DFT results

Within HSE06+D3(BJ), S_O near the a-Al$_{2}$O$_{3}$/monolayer MoS$_{2}$ interface (3.6 Å into the amorphous Al2O3 from interface 1, at a site bonded to 3 Al) (remark: one site in one model; this method missed its lab check) is found to have an isotropic HFCC (33S) of the atom with the largest spin population, charge state +1 of 29.4 MHz.
Within HSE06, an O vacancy with added S near the interface of SiO$_{2}$ on the polar faces of 4H-SiC (0.7 Å into the amorphous SiO2 from interface 2, the C face, (000-1), of 4H-SiC against SiO2) (remark: one site in one model; this method missed its lab check) is found to have an isotropic HFCC (33S) of the atom with the largest spin population, charge state +1 of 24.3 MHz.